With GGA-PBEsol, we obtain for tetragonal CuMoNiTi₃ in No. 139 (remark: doubtful: the cell and its end members may not have kept one structure) an energy of mixing from Ti3MoCu2 and Ti3MoNi2 in the P4/mmm structure of 2.837 meV/atom.